## GeH2(OH)-SeGeH3 (GeSe cluster model), second intermediate of Ge-Se bond oxidation by H2O2 in aqueous solution, 3 further explicit waters, etchant at 1 mol/L, multistep oxidation; at this point: with the bond whole after the oxidant has split
ωB97M-V/SMD//B3LYP-D4 results
Wiberg bond order between the central Ge and the leaving Se: 0.80
intrinsic atomic orbital partial charge on the central germanium atom: 0.86 e
q_IAO(leaving Se): 0.58 e